First-principles data

polar orthorhombic (Pca21) HfO2 with Mg on 6.25% of the cation sites and compensating vacancies on 3.12% of the O sites, (001) film at -2% biaxial strain, one quasi-random Hf30Mg2O62 cell, single domain, axis 1 the long one and 3 along the polarization as counted from fluorite
functional: r²SCAN
remark: not checked against measurements
piezoelectric charge constant d33,f of a clamped film, perpendicular to the film plane: -0.14 pm/V

polar o-HfO2 co-doped on the cation sublattice with Sc (6.25%) and V (6.25%), cell and ions relaxed to zero stress, single Hf28Sc2V2O64 SQS cell, single-domain state, 1 along the long axis, 3 along P measured from the fluorite phase
functional: r2SCAN+rVV10
remark: not checked against measurements
effective piezoelectric coefficient d33,f of a clamped film along c: -6.80 pm/V

polar o-HfO2 co-doped on the cation sublattice with Sr (6.25%) and Mo (6.25%), cell and ions relaxed to zero stress, single Hf28Sr2Mo2O64 SQS cell, single-domain state, 1 along the long axis, 3 along P measured from the fluorite phase
functional: GGA-PBEsol
remark: not checked against measurements
effective piezoelectric coefficient d33,f of a clamped film along c: -4.92 pm/V

Pca2₁ HfO2 with 6.25% Lu on cation sites, compensated by vacancies on 1.56% of O sites, film orientation (001), biaxial strain +2%, alloy model: one Hf30Lu2O63 SQS, domain state: single, tensor axes: 1 = long axis, 3 = P direction from the fluorite reference
functional: GGA-PBEsol
remark: not checked against measurements
piezoelectric charge constant d33,f of a clamped film, perpendicular to the film plane: -5.32 pm/V

Pca2₁ Hf0.5Zr0.5O2 with 6.25% Ba on cation sites, compensated by vacancies on 3.12% of O sites, film orientation (001), biaxial strain 0%, alloy model: one Hf15Zr15Ba2O62 SQS, domain state: single, tensor axes: 1 = long axis, 3 = P direction from the fluorite reference
functional: GGA-PBEsol
remark: not checked against measurements
piezoelectric charge constant d33,f of a clamped film, perpendicular to the film plane: -4.81 pm/V

polar o-HfO2 co-doped on the cation sublattice with Si (3.12%) and Ce (3.12%), cell and ions relaxed to zero stress, single Hf30SiCeO64 SQS cell, single-domain state, 1 along the long axis, 3 along P measured from the fluorite phase
functional: HSE
remark: not checked against measurements
effective piezoelectric coefficient d33,f of a clamped film along c: -3.59 pm/V